First-principles data

DFT-PBEsol gives orthorhombic WIn₂B₂ (Imm2, No. 44) a longest B bond length in the first coordination shell of 1.718 angstrom.
rev-vdW-DF2 predicts that monoclinic Al₂B₃N₄P (Cm, No. 8) (pressure: 1.5 GPa) has a longest B bond length in the first coordination shell of 1.406 angstrom and a relative change in volume ΔV/V0 of -2.210 %.